{"compound": "tetragonal Br6Cs2InLi", "space_group": "P4/mmm, #123", "method": "MACE-MPA-0 (machine-learned potential)", "stiffness matrix element C44 [GPa]": 4.17}
{"compound": "trigonal CaCdFe5Zn5", "space_group": "P3m1, #156", "method": "MACE-MPA-0 (machine-learned potential)", "stiffness matrix element C44 [GPa]": 37.87}
{"compound": "tetragonal ordered W0.5Mo0.5VO5", "space_group": "P-4, #81", "method": "PET-OMat-S+D3(BJ) (machine-learned potential)", "stiffness matrix element C44 [GPa]": 29.19, "polycrystalline Poisson's ratio ν (Hill average)": -0.008, "longitudinal sound speed in the polycrystalline material [km s⁻¹]": 3.780, "transverse wave speed c_T in a polycrystalline solid [km s⁻¹]": 2.683, "Debye temperature from elastic constants [K]": 362.4}
{"compound": "rhombohedral Ag2Ni3", "space_group": "R-3m, #166", "method": "EAM (force field)", "stiffness matrix element C44 [GPa]": 35.45, "polycrystalline Poisson's ratio ν (Hill average)": 0.355, "longitudinal sound speed in the polycrystalline material [km s⁻¹]": 4.223, "transverse wave speed c_T in a polycrystalline solid [km s⁻¹]": 1.999, "Debye temperature from elastic constants [K]": 278.9}
{"compound": "trigonal ordered Cd0.25Mg0.75S0.5Se0.5", "space_group": "P3m1, #156", "method": "PET-OMAD-S (machine-learned potential)", "stiffness matrix element C44 [GPa]": 12.45}
{"compound": "MnB2", "space_group": "P6/mmm", "measured": "Debye temperature = 632 K (calorimetric, low-temperature specific heat)", "method": "SevenNet-l3i5 (machine-learned potential)", "remark": "not the ground state", "stiffness matrix element C44 [GPa]": 45.71, "polycrystalline Poisson's ratio ν (Hill average)": 0.372, "longitudinal sound speed in the polycrystalline material [km s⁻¹]": 7.241, "transverse wave speed c_T in a polycrystalline solid [km s⁻¹]": 3.270, "Debye temperature from elastic constants [K]": 561.0}
{"compound": "rhombohedral La2O6PbTi", "space_group": "R-3, #148", "method": "SevenNet-0 (machine-learned potential)", "stiffness matrix element C44 [GPa]": 26.82, "polycrystalline Poisson's ratio ν (Hill average)": 0.335, "longitudinal sound speed in the polycrystalline material [km s⁻¹]": 4.632, "transverse wave speed c_T in a polycrystalline solid [km s⁻¹]": 2.309, "Debye temperature from elastic constants [K]": 310.1}
{"compound": "dhcp Pd", "measured": "Pd (Fm-3m): Poisson's ratio = 0.393 (polycrystal, 291 K, pure, cast); Pd (cubic, Fm-3m): longitudinal speed of sound = 4.64 km/s (0 K); Pd (fcc, Fm-3m): transverse speed of sound = 1900 m/s, Debye temperature = 275 K (298 K, calorimetric)", "method": "EAM (force field)", "stiffness matrix element C44 [GPa]": 38.54, "polycrystalline Poisson's ratio ν (Hill average)": 0.382, "longitudinal sound speed in the polycrystalline material [km s⁻¹]": 4.657, "transverse wave speed c_T in a polycrystalline solid [km s⁻¹]": 2.032, "Debye temperature from elastic constants [K]": 278.4}
{"compound": "trigonal GeSi5", "space_group": "P3m1, #156", "method": "PET-MAD-S 1.6 (machine-learned potential)", "stiffness matrix element C44 [GPa]": 47.97, "polycrystalline Poisson's ratio ν (Hill average)": 0.238, "Vickers hardness H_V from an empirical formula [GPa]": 8.079, "longitudinal sound speed in the polycrystalline material [km s⁻¹]": 7.370, "transverse wave speed c_T in a polycrystalline solid [km s⁻¹]": 4.319, "Debye temperature from elastic constants [K]": 520.4}
{"compound": "rhombohedral CHfNW", "space_group": "R3m, #160", "method": "MACE-MPA-0 (machine-learned potential)", "stiffness matrix element C44 [GPa]": 143.9, "polycrystalline Poisson's ratio ν (Hill average)": 0.319, "longitudinal sound speed in the polycrystalline material [km s⁻¹]": 5.453, "transverse wave speed c_T in a polycrystalline solid [km s⁻¹]": 2.809, "Debye temperature from elastic constants [K]": 420.5}
{"compound": "tetragonal Co2IrTa", "space_group": "P4/mmm, #123", "method": "SevenNet-0 (machine-learned potential)", "stiffness matrix element C44 [GPa]": 72.10, "polycrystalline Poisson's ratio ν (Hill average)": 0.377, "longitudinal sound speed in the polycrystalline material [km s⁻¹]": 4.461, "transverse wave speed c_T in a polycrystalline solid [km s⁻¹]": 1.983, "Debye temperature from elastic constants [K]": 282.4}
{"compound": "tetragonal CuPtTiW", "space_group": "P4mm, #99", "method": "EAM (force field)", "remark": "doubtful: it relaxed to a cell whose proportions differ from the given one's by over 8%", "stiffness matrix element C44 [GPa]": 91.86, "polycrystalline Poisson's ratio ν (Hill average)": 0.372, "longitudinal sound speed in the polycrystalline material [km s⁻¹]": 4.286, "transverse wave speed c_T in a polycrystalline solid [km s⁻¹]": 1.932, "Debye temperature from elastic constants [K]": 262.9}
{"compound": "rhombohedral AlGa2LuO6", "space_group": "R3, #146", "method": "SevenNet-0 (machine-learned potential)", "stiffness matrix element C44 [GPa]": 68.45, "polycrystalline Poisson's ratio ν (Hill average)": 0.313, "longitudinal sound speed in the polycrystalline material [km s⁻¹]": 6.318, "transverse wave speed c_T in a polycrystalline solid [km s⁻¹]": 3.295, "Debye temperature from elastic constants [K]": 501.5}
{"compound": "trigonal PdSi2Tl2", "space_group": "P-3m1, #164", "method": "PET-OMAD-S (machine-learned potential)", "stiffness matrix element C44 [GPa]": 3.91, "polycrystalline Poisson's ratio ν (Hill average)": 0.412}
{"compound": "Al2TeSe", "space_group": "R3m", "method": "PET-OMat-S+D3(BJ) (machine-learned potential)", "stiffness matrix element C44 [GPa]": 8.35, "polycrystalline Poisson's ratio ν (Hill average)": 0.248}
{"compound": "alpha-W", "measured": "C44 = 151 GPa (bcc, single crystal, 298 K), Poisson's ratio = 0.28 (bulk), longitudinal speed of sound = 5.41 km/s (bulk (plate) velocity, drawn), transverse speed of sound = 2840 m/s (bcc), Debye temperature = 388 K (calorimetric)", "method": "DFT (r2SCAN)", "stiffness matrix element C44 [GPa]": 152.2, "polycrystalline Poisson's ratio ν (Hill average)": 0.285, "longitudinal sound speed in the polycrystalline material [km s⁻¹]": 5.287, "transverse wave speed c_T in a polycrystalline solid [km s⁻¹]": 2.898, "Debye temperature from elastic constants [K]": 381.9}